DFT results

Within DFT-r2SCAN, monoclinic Ce4N2Se3 [C2/c, monoclinic] is found to have a mean Bader basin volume (Ce) of 21.0 Å³, a mean Bader basin volume (N) of 16.4 Å³ and a mean Bader basin volume (Se) of 34.0 Å³.